First-principles data

Crystal & Symmetry & Method & Result \\
\hline
KCuZrF7 & Cmcm & r2SCAN+U & average net Bader charge per K atom 0.92 e; average net Bader charge per Cu atom 1.46 e; average net Bader charge per Zr atom 2.88 e; average net Bader charge per F atom -0.75 e \\
trigonal Br6Cs2LiMn & P-3m1, no. 164 & r2SCAN+U+rVV10 & average net Bader charge per Cs atom 0.86 e; average net Bader charge per Li atom 0.90 e; average net Bader charge per Mn atom 1.40 e; average net Bader charge per Br atom -0.67 e \\
tetragonal CaFPZn & P4/nmm, no. 129 & DFT-r2SCAN & average net Bader charge per Ca atom 1.61 e; average net Bader charge per Zn atom 0.58 e; average net Bader charge per P atom -1.34 e; average net Bader charge per F atom -0.86 e \\
orthorhombic Al2InY2 & Cmmm, no. 65 & DFT-r2SCAN & average net Bader charge per Y atom 1.40 e; average net Bader charge per In atom -1.22 e; average net Bader charge per Al atom -0.78 e \\
cubic Cu6SnY12 & Im-3, no. 204 & DFT-r2SCAN & average net Bader charge per Y atom 1.26 e; average net Bader charge per Cu atom -1.90 e; average net Bader charge per Sn atom -2.49 e \\
Sr3Mg7Ga4 & C2/m & DFT-r2SCAN & average net Bader charge per Sr atom 1.28 e; average net Bader charge per Mg atom 1.07 e; average net Bader charge per Ga atom -2.83 e \\
antiperovskite Co3CuN & - & DFT-r2SCAN & average net Bader charge per Co atom 0.51 e; average net Bader charge per Cu atom -0.11 e; average net Bader charge per N atom -1.42 e \\
tetragonal B2Co5MnTi2 & P4/mbm, no. 127 & DFT-r2SCAN & average net Bader charge per Ti atom 1.52 e; average net Bader charge per Mn atom 0.42 e; average net Bader charge per Co atom -0.47 e; average net Bader charge per B atom -0.56 e \\